DFT results

According to GGA-PBEsol, Zr2TiAu (P4/mmm) (remark: without LO-TO splitting) has an ω_max(Γ) of 246 cm-1.